Eu4OCl6 (P6_3mc, No. 186) | r2SCAN+rVV10 | mean on site force constant (Eu): 94 N/m | mean on site force constant (O): 130 N/m | mean on site force constant (Cl): 56 N/m
CaAlSiH (P3m1, No. 156) | HSE06+SOC | undoped conductivity over relaxation time (600 K): 0.0014 ×10¹⁸ per Ω m s | undoped conductivity over relaxation time (900 K): 0.045 ×10¹⁸ per Ω m s
Zn2Ge3O8 (C2/m, No. 12) | DFT (r2SCAN) | rms displacement along one axis at 0 K (Zn): 0.041 Å | rms displacement along one axis at 0 K (Ge): 0.033 Å | rms displacement along one axis at 0 K (O): 0.050 Å
perovskite-type CuTa2O6 (Pmmm, No. 47) | DFT (r2SCAN) | rms displacement at 298 K (O, a): 0.074 Å | rms displacement at 298 K (O, b): 0.075 Å | rms displacement at 298 K (O, c): 0.078 Å
SrCu3Mn4O12 (Im-3) | r2SCAN+U (remark: may be too low, without LO-TO splitting) | highest phonon frequency: 680 cm-1
ZnIn2SeS3 (P1, No. 1) | r2SCAN+rVV10 and r2SCAN (remark: signs depend on the cell's orientation) | piezoelectric stress coefficient (e11): -0.02 C/m² | piezoelectric stress coefficient (e12): -0.02 C/m² | piezoelectric stress coefficient (e13): -0.02 C/m² | piezoelectric stress coefficient (e14): 0.22 C/m² | piezoelectric stress coefficient (e15): -0.05 C/m² | piezoelectric stress coefficient (e16): 0.00 C/m²
ErNi4B (P6/mmm, No. 191) | DFT (r2SCAN) | plasma energy: 3.7 eV | root mean square Fermi speed: 0.42 ×10⁶ m/s | states of both spins at Fermi level: 0.36 per eV per atom | electron phonon coupling lambda: 0.24 | transport electron phonon coupling: 0.23 | phonon energy below which half of the transport coupling lies: 16 meV
Mg2OS (Pmmn) | DFT (r2SCAN) | mean on site force constant (Mg): 138 N/m | mean on site force constant (O): 206 N/m | mean on site force constant (S): 107 N/m